Calculated properties

amorphous AlF3, reaction AlH2* + F* → Al vacancy + AlH2F(g) at a top Al atom (originally bonded to 5 F), 1.39 nm² cell by rev-vdW-DF2//r2SCAN+rVV10 (remark: not checked against measurements; a state may be metastable; one site of one small amorphous model) → desorption energy of the etch product 3.23 eV
NiCl2(10-14), reaction Ni(PEt3)2* + 2 Cl* → Ni vacancy + NiCl2(PEt3)2(g) at a top Ni atom (originally bonded to 5 Cl), 1.44 nm² cell by r2SCAN+rVV10 (remark: not checked against measurements; another spin state is close in energy) → desorption energy of the etch product 1.95 eV
beta-ZrF4 (100), reaction Zr(THF)2* + 4 F* → Zr vacancy + ZrF4(THF)2(g) at a top Zr atom (originally bonded to 6 F), 1.54 nm^2 surface supercell by rev-vdW-DF2//r2SCAN+rVV10 (remark: not checked against measurements) → desorption energy of the etch product 3.08 eV
non-crystalline Al2O3 with 7.2 F atoms per square nanometre, reaction Al(py)2* + 3 F* → Al vacancy + AlF3(py)2(g) (py = pyridine) at a top Al atom (originally bonded to 2 O and 2 F), 1.11 nm^2 surface supercell by ωB97M-V//r2SCAN+rVV10 (remark: not checked against measurements; a state may be metastable; crowded by its periodic images; one patch of a glass that a learned potential made; the surface is metastable, as it has a lower form) → desorption energy of the etch product 3.14 eV
LaCl3(10-10), reaction La(NH3)2* + 3 Cl* → La vacancy + LaCl3(NH3)2(g) at a top La atom (originally bonded to 8 Cl), 1.96 nm² cell by ωB97M-V//r2SCAN+rVV10 (remark: not checked against measurements; a state may be metastable) → desorption energy of the etch product 4.94 eV
non-crystalline HfO2 with 6.7 F atoms per square nanometre, reaction HfCl3* + F* → Hf vacancy + HfFCl3(g) at a top Hf atom (originally bonded to 5 F and 1 O), 1.19 nm^2 surface supercell by r2SCAN+rVV10 (remark: not checked against measurements; a state may be metastable; one patch of a glass that a learned potential made; the surface is metastable, as it has a lower form) → desorption energy of the etch product 4.11 eV
β-ZrF4(100), reaction Zr(C2H5)2* + 2 F* → Zr vacancy + ZrF2(C2H5)2(g) at a top Zr atom (originally bonded to 6 F), 1.54 nm² cell by HSE06-D3(BJ)//r2SCAN+rVV10 (remark: not checked against measurements) → desorption energy of the etch product 3.20 eV
fluorinated β-phase Ga2O3(010) with 11.6 F per square nanometre, reaction Ga(Me2amd)2* + F* → Ga vacancy + GaF(Me2amd)2(g) (Me2amd = N,N'-dimethylacetamidinate) at a top Ga atom (originally bonded to 3 F and 2 O), 1.37 nm^2 surface supercell by rev-vdW-DF2//r2SCAN+rVV10 (remark: not checked against measurements; a state may be metastable; the surface is metastable, as it has a lower form) → desorption energy of the etch product 4.51 eV